[ωB97X-D3(BJ)] prereaction complex for the ligand exchange TaF5(g) + SiH2I2(g) → TaF4I(g) + SiH2FI(g), spin multiplicity 1: r_Ta–F (bond cleaved in the reaction) = 1.90 angstrom, Ta–F Mayer BO (bond cleaved in the reaction) = 0.94, r_Si–I (bond cleaved in the reaction) = 2.46 angstrom, Si–I Mayer BO (bond cleaved in the reaction) = 1.00, d(Ta–I) for the bond formed by the reaction = 3.00 angstrom, Mayer bond order of the new Ta–I bond made by the reaction = 0.35